DFT results

When an intact Si–O bond close to the SiO2/polar-face Al0.25Ga0.75N interface (1.4 Å into the amorphous SiO2 from interface 2, the N face, (000-1), of Al0.25Ga0.75N against SiO2, total charge 0, reaction: Si-O + H2 → Si-H + H-O) is calculated with r2SCAN + harmonic transition-state theory (remark: one path at one site in one model; the bonds that change differ from those named; the reactants have a lower arrangement; only H's modes are counted; no tunnelling; not checked against measurements), the ratio of forward rate constants for H and D, kf(H)/kf(D), at 125 °C is 1.1 and the ratio of forward rate constants for H and D, kf(H)/kf(D), at 400 °C is 1.5.